First-principles data

crystal  functional  surface active concentration C$_{act}$ [10¹⁹ cm⁻³]
heavily phosphorus-doped surface layer (4×10²⁰ cm⁻³, initially 40 nm deep) in silicon with 2×10¹⁸ cm⁻³ background boron after 0.001 s of diffusion at 1200 °C  r²SCAN solubility by mass action in a pair-diffusion simulation  27.6